At the DFT-r2SCAN level, Mn substituting for Al at the (211) twin boundary in θ-CuAl2 (1.36 solute atoms per nm²) (remark: not checked against measurements; may include another fault beside the boundary) shows a lowest segregation energy relative to the same kind of site in bulk CuAl₂ (negative if bound) of -0.42 eV.